Calculated properties

## amorphous InGaZnO4 of low density (5.53 g/cm³), O atom (bonded to 1 In, 1 Ga and 1 Zn at 1.83 to 2.11 Å) (the lower in coupling of 2 such), defect-free, quenched sample 4
r²SCAN with semicore states results
remark: such values missed their lab check; a learned potential made the glass
¹⁷O quadrupole coupling constant (C_Q): 4.36 MHz

## non-crystalline In–Ga–Zn oxide with [In]:[Ga]:[Zn] = 5:1:3, O atom (bonded to 4 In; 3.64 Å from the defect) at an O vacancy holding one H (charge +1; as H on metal; the missing O was bonded to 2 In and 2 Zn; nearest metals Zn at 1.7 Å, In at 2.5 Å, In at 2.7 Å, Zn at 2.8 Å and Ga at 3.1 Å)
LAK on r²SCAN geometries results
remark: such values missed their lab check; a learned potential made the glass; includes a lasting rearrangement of the glass; the sign means little, as η is near 1
¹⁷O quadrupole coupling constant (C_Q): 1.12 MHz

## non-crystalline In–Ga–Zn oxide with [In]:[Ga]:[Zn] = 4:1:1, O atom (bonded to 2 In, 1 Ga and 1 Zn; 3.52 Å from the defect) at interstitial H (charge -1; as a hydroxyl; nearest metals In at 2.6 Å, In at 2.6 Å, Zn at 2.7 Å, In at 2.8 Å and In at 2.8 Å)
LAK on r²SCAN geometries results
remark: such values missed their lab check; a learned potential made the glass; metals trap two of the electrons, and in HSE06 such forms are almost never as stable as charge +1
¹⁷O quadrupole coupling constant (C_Q): 2.31 MHz

## non-crystalline In–Ga–Zn oxide with [In]:[Ga]:[Zn] = 1:1:2, O atom (bonded to 1 In, 1 Ga and 2 Zn; 3.52 Å from the defect) at an O vacancy (charge 0; the missing O was bonded to 2 In and 2 Zn; nearest metals Zn at 1.7 Å, In at 1.7 Å, In at 2.3 Å, Zn at 3.0 Å and Ga at 3.5 Å)
HSE06 on r²SCAN geometries results
remark: such values missed their lab check; a learned potential made the glass; the structure isn't a minimum in HSE06; the sign means little, as η is near 1
¹⁷O quadrupole coupling constant (C_Q): -3.74 MHz

## amorphous In-Ga-O with In:Ga = 1:2, O atom (bonded to 1 In and 2 Ga at 1.89 to 2.07 Å), defect-free, quenched sample 2
HSE06 on r²SCAN geometries results
remark: such values missed their lab check; a learned potential made the glass
¹⁷O quadrupole coupling constant (C_Q): 5.82 MHz

## amorphous In-Ga-Zn oxide (In:Ga:Zn = 3:1:2), O atom (bonded to 3 In and 1 Ga; 3.06 Å from the defect) at an O vacancy (charge 0; the missing O was bonded to 1 In, 1 Ga and 2 Zn; nearest metals Ga at 1.7 Å, Zn at 1.8 Å, Zn at 1.9 Å, In at 2.6 Å and Ga at 3.3 Å)
r2SCAN meta-GGA results
remark: such values missed their lab check; a learned potential made the glass
¹⁷O quadrupole coupling constant (C_Q): 3.09 MHz
EFG asymmetry parameter η: 0.74

## non-crystalline In–Ga–Zn oxide with [In]:[Ga]:[Zn] = 4:2:3, O atom (bonded to 2 In, 1 Ga and 1 Zn; 3.09 Å from the defect) at an O vacancy (charge 0; the missing O was bonded to 1 In and 2 Ga; nearest metals Ga at 1.5 Å, In at 1.7 Å, Ga at 2.9 Å, In at 3.0 Å and Zn at 3.2 Å)
HSE06 on r²SCAN geometries results
remark: such values missed their lab check; a learned potential made the glass; the sign means little, as η is near 1
¹⁷O quadrupole coupling constant (C_Q): 3.18 MHz

## glassy Ga2O3, O atom (bonded to 3 Ga; 3.50 Å from the defect) at an O vacancy holding two H (charge 0; as two H on metals; the missing O was bonded to 4 Ga; nearest metals Ga at 1.8 Å, Ga at 2.1 Å, Ga at 2.2 Å, Ga at 2.3 Å and Ga at 3.2 Å)
LAK on r²SCAN geometries results
remark: such values missed their lab check; a learned potential made the glass
¹⁷O quadrupole coupling constant (C_Q): 3.30 MHz

## non-crystalline In–Ga–Zn oxide with [In]:[Ga]:[Zn] = 2:1:3, O atom (bonded to 1 In, 2 Ga and 1 Zn at 1.87 to 2.31 Å), defect-free, quenched sample 1
r²SCAN with semicore states results
remark: such values missed their lab check; a learned potential made the glass
¹⁷O quadrupole coupling constant (C_Q): 2.18 MHz

## amorphous In-Ga-Zn oxide (In:Ga:Zn = 10:1:1), O atom (bonded to 4 In at 2.10 to 2.58 Å), defect-free, quenched sample 2
HSE06 on r²SCAN geometries results
remark: such values missed their lab check; a learned potential made the glass
¹⁷O quadrupole coupling constant (C_Q): -3.20 MHz

## amorphous In-Ga-Zn oxide (In:Ga:Zn = 1:3:2), O atom (bonded to 1 In and 2 Ga at 1.85 to 2.14 Å) (the lower in coupling of 2 such), defect-free, quenched sample 7
HSE06 on r²SCAN geometries results
remark: such values missed their lab check; a learned potential made the glass
¹⁷O quadrupole coupling constant (C_Q): 3.79 MHz

## amorphous In-Ga-Zn oxide (In:Ga:Zn = 3:1:1), O atom (bonded to 2 In, 1 Ga and 1 Zn; 3.96 Å from the defect) at an O vacancy (charge +2; the missing O was bonded to 1 In and 2 Ga; nearest metals Ga at 2.0 Å, In at 2.1 Å, Ga at 2.3 Å, Zn at 2.7 Å and In at 3.4 Å)
r2SCAN meta-GGA results
remark: such values missed their lab check; a learned potential made the glass
¹⁷O quadrupole coupling constant (C_Q): -2.46 MHz
EFG asymmetry parameter η: 0.89